Calculations on O interstitial near the amorphous HfO<sub>2</sub>/amorphous In<sub>2</sub>O<sub>3</sub> interface (in a-In<sub>2</sub>O<sub>3</sub>, 1.0 Å from interface 1, bonded to 1 Hf + 2 In for q = +2 and 2 Hf + 2 In for q = -2) with HISS (remark: one site in one model; the glass itself may hold the carrier; the defect moves or rebonds away from this site; not converged with the cell's size; its depth differs with its charge; the same calculation in HSE06 missed its lab check) yield an E<sub>t</sub> − E<sub>v</sub> (0/-2), a-In<sub>2</sub>O<sub>3</sub> of 2.25 eV.